When an O vacancy with added 2 F near the interface of amorphous SiO2 on amorphous InGaZnO4 (model 2) (1.7 Å into the amorphous SiO2 from interface 1) is calculated with DFT-r2SCAN (remark: one site in one model; not checked against measurements), the binding energy (positive if bound) relative to 2 separate atoms of interstitial F 5.4 Å into the amorphous SiO2 (Fermi level at the CBM of amorphous InGaZnO4) is 8.03 eV.